Formula, Symmetry, System, Method, Remark, Result
cubic zinc-blende AlN with 37.5% of the cations substituted by Mg and 12.5% by Mo, -, "unstressed, disorder represented by a single Al24Mg18Mo6N48 quasirandom cell", r2SCAN, "not checked against measurements; an electronic state is unsure; a structure has almost no gap, so the k-mesh may be too coarse", total energy relative to the wurtzite structure 5.3 meV per formula unit
one additional Ca atom in an amorphous borosilicate network with four B atoms per 15 Si atoms, -, "in charge state +1, EF = (E_VBM + E_CBM)/2, averaged over the most favourable site per cell", HSE06 on r²SCAN geometries, not checked against measurements; the glass is a bond-switching model; charge or spin leaves the guest in some cells, E_sol (ref. free Ca atom) -2.37 eV
amorphous oxide with a metal composition of In:Ga:Zn = 4:1:1, -, "In atom (bonded to 4 O at 2.03 to 2.10 Å), undefected host, quenched structure no. 7", HSE06 on r²SCAN geometries, "such values missed their lab check, which had only other elements; a learned potential made the glass", indium-115 quadrupolar coupling C_Q 214 MHz
"aqueous conversion of [MoO(HPO4)(H2O)4] (octahedral, singlet, ligand bound by 1 phosphoryl O, protonated at phosphoryl O) to [Mo(H2PO4)(OH)3(H2O)2] (octahedral, triplet, ligand bound by 1 phosphoryl O, protonated at phosphoryl O ×2)", -, "balanced by liquid water; ligand, in any protonation state: phosphate", ωB97M-V/SMD//B3LYP-D4 with 12 explicit outer waters and a learned potential's vibrations, not checked against measurements; unsure by about 10 kJ/mol, standard free energy change ΔG° at 25 °C 21.0 kJ mol⁻¹
4H-SiC, P63mc, "O on C's site, 4H polytype, hexagonal (h) C site, neutral, O relaxed off the site", HSE06 (partly with r²SCAN force constants) + T-matrix, "not checked against measurements; from a small supercell, whose images affect the defect strongly", "lowest resonance frequency in phonon scattering from the phase shifts, including broad resonances 4.2 THz"
α-quartz SiO2, -, "Ga_Si-As_Si, charge -1, spin 1/2, about C1 symmetry, nucleus: As with 4 O at 1.69 to 1.88 Å, part of the defect and with the most spin", HSE06, this charge is never the stable one; the isotropic part lacks core polarization; in a test radical the isotropic part was over 25% off the all-electron value, arsenic-75 hyperfine tensor eigenvalue with the smallest absolute value 3926 MHz; arsenic-75 hyperfine tensor eigenvalue with the middle absolute value 3973 MHz; ⁷⁵As principal hyperfine coupling constant of largest magnitude 4220 MHz
rhombohedral LaAlO3, "R-3c, #167", "Mn_Al, at the chemical-potential limit giving the lowest formation energy, Δμ(Mn) = 0 eV, Δμ(Al) = -2.87 eV (elemental references)", r²SCAN with HSE06 band edges, a lower state may be missing; not checked against measurements, "defect formation energy ΔHD,q (q = +4, EF = EV) -2.43 eV"
amorphous In-Ga-Zn oxide (In:Ga:Zn = 3:2:1), -, "O atom (bonded to 2 In, 1 Ga and 1 Zn; 3.63 Å from the defect) at interstitial H (charge -1; as a hydroxyl; nearest metals In at 2.6 Å, In at 2.6 Å, Ga at 2.7 Å, In at 2.7 Å and Ga at 3.0 Å)", r2SCAN, "such values missed their lab check; a learned potential made the glass; it may ionize in a larger cell; metals trap two of the electrons, and in HSE06 such forms are almost never as stable as charge +1", C_Q (e²qQ/h) of ¹⁷O -2.54 MHz; EFG asymmetry parameter η 0.70